First-principles data

[r²SCAN] Sr3Sn4Bi in I4/mcm: modulus of rigidity (G) = 12.7 GPa, modulus of elasticity in tension = 33.8 GPa, transverse contraction ratio = 0.33, mass density = 6.03 g/cm3, K = 33.1 GPa, universal anisotropy index (5G_V/GR + KV/KR − 6) = 5.4
[r²SCAN+rVV10] BaCaAuBi in F-43m: elastic stiffness constant C11 = 79.0 GPa, elastic stiffness constant C12 = 20.6 GPa, elastic stiffness constant C44 = 5.0 GPa
[r²SCAN+rVV10] Tl5At3Br2 in C2/m: cell volume per atom = 40.3 Å³ per atom
[r²SCAN] CoRhIr2 in I-4m2: fractional change in magnetic moment per fractional change in volume = 1.00, K = 296 GPa
[r²SCAN] MgZn2Rh3O8 in R-3m: calculated band gap Eg = 0.00 eV
[r²SCAN+U] PbVWO6 in C2: valence band effective density of states Nv at 300 K = 1.2e+20 cm^-3, energy offset ΔE to the next same-spin valence band = 1.09 eV, splitting between the highest spin-up and highest spin-down valence states = 0.28 eV
[r²SCAN+rVV10] C4H3BrO4 in P-1: hole mass 9° off the a-axis = 3.5 m₀, effective hole mass at 16 degrees from the direction perpendicular to the a–c plane = 30 m₀
[r²SCAN] CoRu2Ga3 in P4/mmm (remark: metallic, and in good metals electrons carry most of the heat): bulk modulus divided by modulus of rigidity = 2.02, longitudinal speed of sound = 5.75 km/s, sound velocity vT (shear mode) = 3.14 km/s, average acoustic velocity = 3.50 km/s, Debye temperature (ΘD) = 444 K, minimum phonon thermal conductivity = 1.2 W/m-K
[r²SCAN] La3AuAl3Sn2 in P-62m: abs(CQ) for Al = 3.96 MHz, max. NQR freq. (Al) = 1.19 MHz, electric field gradient (EFG) Vzz at tin nuclei = -23.6 ×10²¹ V/m², (Vxx − Vyy)/Vzz at the Sn site = 0.00
[r²SCAN+U shifted to the HSE06 gap] CrTa2O5N in Pmn21: E_onset (direct absorption, α = 1/μm) = 3.55 eV, calculated absorption threshold measured from the band-gap energy = 0.35 eV, E_onset (direct absorption, α = 10/μm) = 4.04 eV, α_direct at λ = 589 nm = 0.00 per μm, theoretical maximum power conversion efficiency of a 0.5 μm thick solar cell from direct absorption = 1.2 %
[r²SCAN+rVV10 shifted to the HSE06 gap] K3LaEr2S6 in C2/m (remark: 4f levels left out): E_onset (direct absorption, α = 1/μm) = 3.82 eV, calculated absorption threshold measured from the band-gap energy = 0.48 eV, E_onset (direct absorption, α = 10/μm) = 3.99 eV, α_direct at λ = 589 nm = 0.00 per μm, theoretical maximum power conversion efficiency of a 0.5 μm thick solar cell from direct absorption = 0.2 %
[r²SCAN] Hf4MnBi2 in I4/mcm: electric field gradient (EFG) Vzz at hafnium nuclei = 12.9 ×10²¹ V/m², (Vxx − Vyy)/Vzz at the Hf site = 0.58, abs(CQ) for Hf = 1049 MHz, max. NQR freq. (Hf) = 217 MHz, electric field gradient (EFG) Vzz at manganese nuclei = 1.02 ×10²¹ V/m², (Vxx − Vyy)/Vzz at the Mn site = 0.00